First-principles data

Crystal  Symmetry  System  Method  Remark  Distance from the Rh atom to its nearest neighbour, N (charge +1) [Å]  Displacement of the Rh atom from the lattice site (charge +1) [Å]  Distance from the Rh atom to its nearest neighbour, N (charge 0) [Å]  Displacement of the Rh atom from the lattice site (charge 0) [Å]  Distance from the Rh atom to its nearest neighbour, N (charge -1) [Å]  Displacement of the Rh atom from the lattice site (charge -1) [Å]
alpha-Si3N4  P31c  Rh on Si's site, on the 6c site with 4 N neighbours at a mean 1.74 Å  r²SCAN  this charge state isn't settled  1.84  0.31  1.88  0.33  1.94  0.33